1. pristine (0001) facet of α-phase Al2O3, surface Al atom (bonded to 3 O, and to C of the adsorbate; 0.4 Å above the adsorbate-free surface's top heavy atom) beside intact adsorbed AlMeCl2, coverage 0.73 per nm²: r2SCAN+rVV10 shortest bond length Al-O 1.71 Å, longest bond length Al-O 1.79 Å, bond length Al-C (to the adsorbate) 2.14 Å